Simulation summary

## trimethyl(pyrrolidino)silane adsorbed on amorphous SiO2 with 2.1 OSiMe3 and 2.1 OH per nm², molecular adsorption, coverage 0.69 nm⁻²
r2SCAN+rVV10 results
remark: one small patch, and a learned potential made the glass; the surface is metastable, as it has a lower form
closest nonbonded contact between adsorbate H and surface O: 2.44 angstrom